DFT results

We ran DFT (PBE) on VN (space group F-43m) and found that its density of states within about 0.2 eV of the Fermi level is 1.067 states/eV per atom, its mean Fermi velocity is 2.292 10⁵ m/s and its energy relative to the rocksalt structure is 144.2 meV/atom.